First-principles data

SrAuGa<sub>6</sub> (space group P4/mmm) by LDA → formation enthalpy -0.40 eV per atom